crystal  space group  method  heat of formation [eV atom⁻¹]  measured
orthorhombic Sr-Mg-Zn compound SrMg2Zn3  Cmcm  DFT (r2SCAN)  -0.16  -
Cr3(P2O7)2  P-1  r2SCAN+U  -2.43  -
CuHg2InS4  Pmn21  DFT (r2SCAN)  -0.43  -
Mg2CdO3  Immm  hybrid DFT (HSE06)  -2.13  -
monoclinic rubidium carbodiimide  C2/m  rev-vdW-DF2  -0.53  -
monoclinic Cd2P3Cl  C2/c  hybrid DFT (HSE06)  -0.45  -
triclinic Li7NbO6 (lithium niobium oxide)  P1  hybrid DFT (HSE06)  -2.23  -
orthorhombic iridium monosilicide  -  DFT-PBEsol  -0.73  formation enthalpy = -134 kJ/mol (298 K)
Ti5Re4Al  P4/m  DFT (r2SCAN)  -0.49  -
cubic Os-Sn compound OsSn  P213  DFT (r2SCAN)  0.46  -
tetragonal TaNbO4 (tantalum niobium oxide)  I41  DFT (r2SCAN)  -2.83  -
La3Co2Sn7  Cmmm  DFT (r2SCAN)  -0.55  -
rhombohedral GaZnPS  R3m  r2SCAN+rVV10  -0.72  -
rhombohedral BiScTe3 (bismuth scandium telluride)  R3m  r2SCAN+rVV10  -0.83  -
orthorhombic Na2SnS3 (sodium tin sulfide)  Cmc21  DFT (r2SCAN)  -0.99  -
rhombohedral Mg-Pt-Ag compound Mg4Pt2Ag  R-3m  DFT (r2SCAN)  -0.64  -
α-Zn2BaAs2  -  hybrid DFT (HSE06)  -0.81  -
tetragonal Zr-Ni-Al compound ZrNi2Al5  I4/mmm  r2SCAN+rVV10  -0.62  -
cubic GdRhTe (gadolinium rhodium telluride)  F-43m  DFT (r2SCAN)  -1.21  -
orthorhombic Li-Ca-Bi compound LiCaBi  Pnma  optB86b-vdW  -0.87  -
thortveitite-type calcium pyroarsenate  C2/m  r2SCAN+rVV10  -2.31  -
LiMgH3  R3c  DFT (r2SCAN)  -0.34  -
monoclinic In2Ag2SeS3  C2  DFT (r2SCAN)  -0.56  -
hexagonal LuRu6P4 (lutetium ruthenium phosphide)  P-6m2  DFT (r2SCAN)  -0.80  -
Cs2TlMoF6  Fm-3m  r2SCAN+U  -2.78  -
huntite-type lanthanum scandium borate  -  DFT (r2SCAN)  -3.30  -
orthorhombic BaZnSb2 (barium zinc antimonide)  Pnma  DFT (r2SCAN)  -0.76  -
monoclinic La2NiRhO6 (lanthanum nickel rhodium oxide)  P21/c  DFT (r2SCAN)  -2.44  -
tetragonal Fe-Pt compound Fe8Pt  I4/mmm  DFT (r2SCAN)  -0.11  -
tetragonal Bi3O2S3  I4/mmm  r2SCAN+rVV10  -0.84  -
MnFe6Ge  Cmmm  DFT (r2SCAN)  0.02  -
tetragonal LiTl4F5 (lithium thallium fluoride)  I4/m  r2SCAN+rVV10  -2.15  -